Calculated properties

Calculations on tantalum niobium oxide (TaNbO₅) (No. 8) with r²SCAN+D4 yield a density of 6.06 g/cm³ and an energy above competing phases of 22 meV/atom. Calculations on boron phosphide(101̄0) (No. 156) with r2SCAN meta-GGA (remark: may be polar) yield a surface energy of 2.34 J/m².